Calculated properties

[r2SCAN+rVV10] C20H10N4O2 (P-1), pressure: 3 GPa: electron effective mass = 1.34 m_e
[DFT-r2SCAN] SiO2 (P6322), -2.4% uniaxial strain along [11-20]: electron effective mass = 0.56 m_e [experiment: SiO2 (amorphous): electron mass = 0.5 m_e (film, tunnelling effective mass, thermally grown thin oxide, Fowler-Nordheim tunnelling)]
[DFT-HSE06] Li2MoSe4 (Fd-3m): electron effective mass = 0.55 m_e
[DFT-HSE06] N3OSc2Ta (Immm): electron effective mass = 0.25 m_e